Calculated properties

- AlH(acac)* → AlH* + acac* on Rh(111), acac: acetylacetonate: optB88-vdW//rev-vdW-DF2 (remark: this method puts whole depositions too far uphill) ΔE_rxn (species adsorbed separately) 1.56 eV
- the aqueous equilibrium [MoO3(OH)]⁻ + C3H6O3 ⇌ [MoO2(C3H4O3)(OH)(H2O)]⁻, ligand, in any protonation state: L-lactate: r²SCAN-D4/SMD//B3LYP-D4 with no outer waters (remark: not checked against measurements, and ωB97M-V/SMD's mean absolute error on binding constants is 8.1 log units) log Keq at 25 °C 2.9
- the gas-phase reaction SnBr4 + HF → SnFBr3 + HBr: ωB97M(2)//PBE0-D3(BJ) (remark: not checked against measurements) enthalpy of reaction at 298 K 45.2 kJ/mol
- Mo (molybdenum) (space group Im-3m, cubic), freestanding (110) thin film (t = 2.9 nm), 13 atomic planes, ordered array of 7.1 H adatoms per nm² on the upper surface: RPBE on rescaled r²SCAN geometries (remark: not checked against measurements) adsorption energy per H atom relative to ½ H2 (negative = bound, no ZPE) -0.61 eV
- clean MgO(100), O atom (bonded to C, and to Mg of the surface; O-C 1.24 Å, O-surface Mg 2.10 Å) of intact adsorbed W(CO)6, surface coverage 0.71 nm⁻²: r²SCAN ΔSCF on r²SCAN+rVV10 geometries (remark: its lab check passed, but had no case like this) O 1s BE (vs. E_vac of the adsorbate-free surface, one-point calibration to experiment) 535.80 eV, ΔBE(O 1s) vs. the substrate peak 1.93 eV, initial-state O 1s chemical shift referenced to the substrate signal 1.97 eV, core-hole screening contribution to the O 1s BE shift relative to the substrate signal -0.04 eV
- reaction PO(OH)2⁺(g) → PO(OH)(g) + OH⁺(g): ωB97M-V//ωB97X-D3(BJ) (remark: not checked against measurements) dissociation energy at 0 K 7.22 eV
- 4H-carborundum (space group P63mc, hexagonal), Cl-F pair (Cl_C–F_i), 4H polytype, charge +2, on the C site with 4 Si at 1.89 Å, atom: Si with 1 F at 1.83 Å, 3 C at 1.85 to 1.86 Å and 1 Cl at 2.49 Å, 1.8 Å from the defect: PBEsol ΔSCF on r²SCAN geometries (remark: such values missed their lab check; the frozen core may make Si's shifts 10 to 20% too large) Si 2p core-level shift relative to the same site in the perfect crystal 1.76 eV, Si 2p core-level shift with respect to the site-averaged pristine bulk value 1.78 eV
- amorphous In-Zn-O with In:Zn = 1:2, In atom (with a share of the trapped electrons; neighbours O at 2.09, 2.10, 2.17, 2.21 and 2.63 Å; nearest metal In at 2.96 Å; 2.31 Å from the defect) at an O vacancy holding one H (charge -1; as H on metal; the missing O was bonded to 4 In; nearest metals In at 1.9 Å, In at 2.2 Å, In at 2.3 Å, In at 2.7 Å and Zn at 2.9 Å): r²SCAN ΔSCF (remark: not checked against measurements; a learned potential made the glass; it may ionize in a larger cell; metals trap two of the electrons, and in HSE06 such forms are almost never as stable as charge +1; without the cell's charged background, about 0.2 eV higher per unit of positive charge) In 3d core-level binding energy shift relative to the In average in the defect-free film -0.46 eV
- InGaZnO4 (amorphous), O atom (neighbours Ga at 1.83 Å (which has 4 O), Ga at 1.92 Å (4 O), In at 2.28 Å (4 O); 2.8 Å from the defect) at an O vacancy (charge 0; the missing O was bonded to 2 In and 2 Ga; nearest metals In at 1.6 Å, Ga at 2.0 Å, Ga at 2.4 Å, In at 2.6 Å and Zn at 2.9 Å): LAK on r²SCAN geometries (remark: such values missed their lab check; a learned potential made the glass) ¹⁷O C_Q 4.29 MHz, electric-field-gradient (EFG) asymmetry η 0.55
- alpha-GeSe (space group Pnma), As on Se's site: r²SCAN+rVV10 with HSE06 band edges (remark: may be too deep; only probably shallow; this method missed its lab check) charge-state transition level (-1/0) referenced to the VBM 0.04 eV, charge-state transition level (-1/0) under the CBM 1.31 eV
- reaction H2SO4 + Si(OH)3(OSiF3) → SiF3(OS(O)2(OH)) + Si(OH)4 in aqueous solution, 1 M undissociated species in pure water, implicit solvent only: DLPNO-CCSD(T)/CBS//B3LYP-D4 plus ωB97M-V/SMD solvation (remark: checked against only a few measurements) ΔrG(25 °C) 49.7 kJ/mol
- surface reaction SiH2N(CH3)2* → SiHN(CH3)2* + H* on the Si-terminated MnP-type RhSi(011) surface (axes b < a < c): rev-vdW-DF2 (remark: this method missed its lab check) activation barrier relative to the adsorbed reactant 0.48 eV